DFT results

crystal, case, method, remark, energy barrier for moving the defect-free domain wall over the same wall area [eV]
a vacancy of O at the 180° domain wall on (010) in polar orthorhombic (Pca21) HfO2, "with the tetragonal pattern reversed and the polar layers in register, which is locally Pbca, at +1% biaxial strain across the polar axis, charge +2, defect at (0.25, 0.75, 0.25) of the non-polar parent's cell, 3-fold O site, one defect per 53 Å² of wall, wall moving with oxygen crossing the cation plane", HSE06 on r2SCAN+rVV10 geometries, not checked against measurements, 0.973
La dopant on the Hf site at the 180° (010) domain wall in orthorhombic Pca2_1 HfO2, "in-register polar layers, tetragonal pattern unchanged, biaxial strain +1% normal to the polar axis, defect charge -1, non-polar parent-cell position (0, 0, 0), 1 defect/53 Å² of wall, oxygen not leaving its cation tetrahedron as the wall moves", r2SCAN on r2SCAN+rVV10 geometries, not checked against measurements, 0.330